Computed values

* ZrO₂ (polar orthorhombic Pca2₁) doped with B on 12.5% of the cation sublattice and charge-balanced by vacancies on 3.12% of O sites, cell and ions relaxed to zero stress, single Zr₂₈B₄O₆₂ SQS cell: r²SCAN+rVV10 (remark: the polar phase is strongly distorted) average Born effective charge of B 2.43 e, average Born effective charge of Zr 5.24 e, average Born effective charge of O -2.52 e
* monoclinic (P21/c) ZrO2 with B on 6.25% of the cation sites and compensating vacancies on 1.56% of the O sites, stress-free, one quasi-random Zr30B2O63 cell: r²SCAN+rVV10 average Born effective charge of B 2.54 e, average Born effective charge of Zr 5.25 e, average Born effective charge of O -2.58 e